Calculated properties

| Crystal | Case | Theory | Remark | Result |
|---|---|---|---|---|
| Si(110) surface with all other surface sites capped by H | reaction SnH4(g) → SnH3* + H* (dissociative adsorption) at two bonded surface atoms (bare Si and bare Si), cell cross-section 1.25 nm² parallel to the surface | transition-state theory on HSE06-D3(BJ)//r²SCAN+rVV10 | r2SCAN+rVV10 missed its lab check on barriers | log10 of the rate constant of crossing the barrier in s⁻¹ (from the adsorbed state, 400 °C) 11.5; log10 of the rate constant of crossing the barrier in s⁻¹ (from the adsorbed state, 600 °C) 11.6; log10 of the rate constant of crossing the barrier in s⁻¹ (from the adsorbed state, 800 °C) 11.7; log10 of the rate constant of crossing the barrier in s⁻¹ (from the adsorbed state, 1000 °C) 11.8 |
| low-cristobalite SiO2(101) with 4.9 single silanol groups per square nanometre | reaction O-H* + MoOCl4 → O-MoCl4(OH)* (addition across a double bond), cell cross-section 1.63 nm² parallel to the surface | transition-state theory on rev-vdW-DF2//r²SCAN+rVV10 | not checked against measurements; a higher saddle may lie on the way | log10 of the rate constant of crossing the barrier in s⁻¹ (from the adsorbed state, 300 °C) 3.4; log10 of the rate constant of crossing the barrier in s⁻¹ (from the adsorbed state, 400 °C) 4.8 |